Task: estimate the r²SCAN+D3(BJ)-ATM result for a (100)-oriented surface of AcHO2 (space group P2_1/m, no. 11) (8.7 Å film).
Answer: ionisation energy 4.6 eV

Task: estimate the DFT (LDA) result for a freestanding sheet of CrPS3Te (space group C2/m, no. 12) (2 layers).
Answer: ionisation energy 5.7 eV

Q: What does DFT-HSE06 give for a (110)-oriented surface of Cd2ZnSe3 (space group Cmc2_1, no. 36) (12.3 Å film)?
A: The ionisation energy is 6.3 eV.

Task: estimate the DFT-r2SCAN result for a (10-10)-oriented film of MgCd3Zn2S6 (about 12 Å thick ({11-20} on the underlying hexagonal axes), with O for the outermost S).
Answer: ionisation energy 6.2 eV

Task: estimate the sX-LDA result for a (100)-oriented surface of RbNaS (space group P4/nmm, no. 129) (9.3 Å film).
Answer: ionisation energy 4.0 eV

Task: estimate the DFT (LDA) result for a sheet of Hf3SnS8 (space group P2/m) (1 layer).
Answer: ionisation energy 6.8 eV

Task: estimate the HISS+SOC result for a freestanding sheet of SnZrBr6 (space group C2/m, no. 12) (2 layers).
Answer: ionisation energy 7.0 eV

Q: What does HSE06@PBE give for a (11-20)-oriented surface of AgF2H (space group R-3m, no. 166) (7.4 Å film)?
A: The ionisation energy is 7.7 eV.

Task: estimate the DFT-r2SCAN result for a (110)-oriented surface of NaAlSe2 (space group I-42d, no. 122) (7.0 Å film).
Answer: ionisation energy 5.6 eV

Task: estimate the r²SCAN-L result for a (100)-oriented surface of InPS2Se2 (space group C2, no. 5) (14.7 Å film).
Answer: ionisation energy 6.0 eV

Q: What does rev-vdW-DF2 give for a sheet of Sn5Ge3O8 (space group Pmm2) (1 layer)?
A: The ionisation energy is 4.9 eV.

Task: estimate the DFT-HSE06 result for neutral V_Se in a sheet of WMoS3Se (36-atom cell) (remark: doubtful).
Answer: ionisation energy 6.3 eV

Task: estimate the SCAN+rVV10 result for a (11-20)-oriented surface of AlBN2 (space group R3m, no. 160) (4.3 Å film).
Answer: ionisation energy 5.0 eV

Q: What does DFT-r2SCAN give for a (100)-oriented surface of SrO2 (space group Cmcm, no. 63) (7.7 Å film)?
A: The ionisation energy is 4.3 eV.

Task: estimate the rMGGAC result for a (100)-oriented surface of Fr2Na3Br5 (space group C2/m, no. 12) (13.2 Å film).
Answer: ionisation energy 5.9 eV

Q: What does r²SCAN+D3(BJ) give for a sheet of PtSSe (remark: doubtful)?
A: The ionisation energy is 6.0 eV.

Task: estimate the HSE06+D3 result for a freestanding sheet of Zr3S2Se3Te (space group Cm, no. 8) (2 layers).
Answer: ionisation energy 5.6 eV

Task: estimate the DFT-r2SCAN result for the (010) surface of In2MnZr2S6 (space group C2/m) (10.9 Å film) (remark: not the ground state).
Answer: ionisation energy 5.4 eV

Q: What does r²SCAN+D3(BJ) give for a (010)-oriented surface of SrYAuSe3 (space group P2_1/m, no. 11) (8.2 Å film)?
A: The ionisation energy is 5.8 eV.

Task: estimate the DFT-HSE06 result for a (100)-oriented surface of HfGeO4 (space group P-42_1m, no. 113) (9.2 Å film).
Answer: ionisation energy 8.5 eV

Q: What does DFT-r2SCAN give for a (11-20)-oriented surface of InAlPSb (space group P3m1, no. 156) (8.5 Å film)?
A: The ionisation energy is 5.4 eV.

Q: What does DFT-PBEsol give for the (001) surface of BaMgS2 (space group Pnma) (13.8 Å film)?
A: The ionisation energy is 5.7 eV.

Task: estimate the DFT-HSE06 result for a (110)-oriented surface of Sr3BeN2O (space group P4/mmm, no. 123) (7.9 Å film).
Answer: ionisation energy 3.3 eV

Q: What does DFT-PBEsol give for a (010) film of MgCdHgS3 (about 8 Å thick ({100} on the underlying tetragonal axes), with Te for the outermost S)?
A: The ionisation energy is 4.8 eV.